Simulation summary

Crystal & Space group & Theory & Elastic constant C33 [GPa] & Elastic constant C44 [GPa] & Poisson's ratio (Hill average) & Longitudinal speed of sound in a polycrystal [km/s] & Transverse speed of sound in a polycrystal [km/s] & Elastic Debye temperature [K] \\
\hline
intermetallic TaRu$_{2}$ & P6$_{3}$/mmc, No. 194 & PBEsol & 516.4 & 73.99 & 0.384 & 5.129 & 2.223 & 304.6 \\